Task: estimate the DFT-r2SCAN result for Mg at the Li position (Mg_{Li}) (site 1 of 3) in Li3NpO4 (No. 69) (substituted fraction x = 1/12).
Answer: net spin moment of the cell 9 μB and largest spin moment on one atom 2.151 μB

Q: What does DFT-r2SCAN give for the (110) surface of Pt2PdCu3 (P4/mmm) (7.7 Å film) (remark: doubtful)?
A: The density of states within about 0.2 eV of the Fermi level is 0.922 states/eV per atom.

Task: estimate the DFT (LDA) result for CsH2I (No. 59).
Answer: formation energy -0.95 eV per atom

Q: What does PET-MAD-S 1.6 (machine-learned potential) give for AsMgRu (No. 189) (remark: without LO-TO splitting)?
A: The highest zone-center phonon frequency is 299 cm⁻¹.

Task: estimate the HISS result for GaRhTiV (No. 216).
Answer: net magnetic moment 0.75 μB per atom

Task: estimate the DFT-PBEsol result for a thin (100)-oriented layer of ClNiO3Sr2 (approx. thickness 8 Å, Co instead of the outermost Ni).
Answer: computed band gap 0.00 eV

Q: What does GW (G0W0@PBE) give for Cl4IRb5 (No. 12)?
A: The computed smallest direct gap is 6.109 eV.

Task: estimate the DFT-PBEsol result for rock salt AmP(001) surface (11.3 Å thick).
Answer: surface energy 0.92 J/m²

Task: estimate the PET-OMAD-S (machine-learned potential) result for a neutral Lu-site vacancy (V_{Lu}) in Lu3Pd4 (No. 148) (28-atom supercell, Lu-rich conditions).
Answer: formation energy 3.10 eV

Task: estimate the DFT-HSE06 result for a neutral Al-site vacancy (V_{Al}) (site 4 of 4) in Al4CdP4Se (No. 160) (40-atom simulation cell) (remark: doubtful).
Answer: net spin moment of the cell 0.500 μB and largest spin moment on one atom 0.090 μB

Q: What does r²SCAN+SOC give for CuRhSnTi (No. 216)?
A: The computed gap between filled and empty levels is 0.029 eV.

Task: estimate the v2-sregTM result for a neutral Zn-site vacancy (V_{Zn}) in Ca2NSbZn (No. 123) (30-atom simulation cell).
Answer: density of states within about 0.4 eV of the Fermi level 0.246 states/eV per atom

Q: What does rev-vdW-DF2 give for Ag2Al2Sr (No. 139) (remark: doubtful: it includes the strain energy of another functional's geometry)?
A: The formation energy is -0.27 eV per atom.

Task: estimate the r²SCAN+rVV10 result for P at the N position (P_{N}) (next to 6 Ta) in CN2NbTa2 (No. 156) (substituted fraction x = 1/8).
Answer: density of states within about 0.4 eV of the Fermi level 0.413 states/eV per atom

Task: estimate the r²SCAN+SOC result for Pd5Sn (No. 12).
Answer: density of states within about 0.4 eV of the Fermi level 0.728 states/eV per atom

Q: What does TM give for BrCuI2 (No. 11)?
A: The mean electron effective mass is 1.85 electron masses.